DFT results

B20 MnSi
functional: GGA-PBEsol
cell parameter a: 4.484 Å
density: 6.119 g/cc
average nearest-neighbour interatomic distance: 2.267 Å
shortest Si–X distance (X in the first shell): 2.267 Å
longest Si–neighbour distance in the first coordination sphere: 2.771 Å
observed: a = 4.557 Å (cubic), density = 5.9 g/cm³ (288 K)

orthorhombic Sr₂Au₃Ag₄ (space group Fmmm, No. 69), +1.5% uniaxial strain along [001]
functional: r²SCAN
cell parameter a: 5.544 Å
b lattice parameter: 9.660 Å
lattice parameter c: 14.69 Å
density: 10.11 g/cc
average nearest-neighbour interatomic distance: 2.883 Å
shortest Sr–X distance (X in the first shell): 3.268 Å

tetragonal Y₃CoZn₂ (space group P4/mmm, No. 123), at 2 GPa
functional: GGA-PBEsol
cell parameter a: 3.392 Å
lattice parameter c: 10.40 Å
density: 6.335 g/cc
average nearest-neighbour interatomic distance: 2.929 Å
shortest Co–X distance (X in the first shell): 2.873 Å
longest Co–neighbour distance in the first coordination sphere: 2.873 Å

monoclinic WGaP (space group C2, No. 5), +4.5% biaxial strain in the (001) plane
functional: r²SCAN
cell parameter a: 4.769 Å
b lattice parameter: 9.267 Å
lattice parameter c: 6.253 Å
density: 10.27 g/cc
average nearest-neighbour interatomic distance: 2.475 Å
shortest P–X distance (X in the first shell): 2.415 Å

CrTi2HfN4 (space group R3m), at 4 GPa
functional: GGA-PBEsol
cell parameter a: 3.030 Å
lattice parameter c: 28.60 Å
density: 8.372 g/cc
average nearest-neighbour interatomic distance: 2.100 Å
shortest Ti–X distance (X in the first shell): 2.105 Å
longest Ti–neighbour distance in the first coordination sphere: 2.127 Å

Ta4InC2As (space group P-6m2)
functional: r²SCAN
cell parameter a: 3.250 Å
lattice parameter c: 13.04 Å
density: 13.05 g/cc
average nearest-neighbour interatomic distance: 2.354 Å

monoclinic C₅H₈Te₃ (space group C2/c, No. 15), at 4 GPa
functional: HSE06+D3
cell parameter a: 10.88 Å
b lattice parameter: 8.150 Å
lattice parameter c: 8.965 Å
density: 3.887 g/cc
average nearest-neighbour interatomic distance: 1.323 Å
shortest Te–X distance (X in the first shell): 2.014 Å

monoclinic PbSn₄Se₅ (space group C2/m, No. 12)
functional: r²SCAN
cell parameter a: 14.19 Å
b lattice parameter: 4.278 Å
lattice parameter c: 10.48 Å
density: 6.456 g/cc
average nearest-neighbour interatomic distance: 3.002 Å
conventional unit-cell parameter β: 119.5 °